reaction MoF5(gas) + 5/4 N2H4(gas) ⟶ Mo(solid) + 5/4 N2(gas) + 5 HF(gas); RPBE//rev-vdW-DF2 (remark: this method missed its lab check, putting depositions too far uphill); electronic reaction energy: 0.17 eV; reaction free energy with each gas at 1 bar (200 °C): -2.55 eV; reaction free energy with each gas at 1 bar (300 °C): -3.06 eV; reaction free energy with each gas at 1 bar (400 °C): -3.57 eV